Computed values

α-cristobalite SiO2(101) with 4.9 single silanols per nm², reaction O-MoCl4* + H2O + H2O → O-MoCl3(OH)* + HCl + H2O (co-reactant's ligand exchange; following O-H* + MoCl5 → O-MoCl4* + HCl; the grafted Mo is bonded to one O of the surface), 1.63 nm² cell
functional: rev-vdW-DF2//r2SCAN+rVV10
remark: not checked against measurements
co-adsorption energy of both molecules before reaction, negative if bound: -1.31 eV
overall reaction energy, from separated reactants to separated products: 0.11 eV
reaction energy ΔE, separated reactants → adsorbed products (before desorption): -0.71 eV
total desorption energy of the two gaseous products: 0.82 eV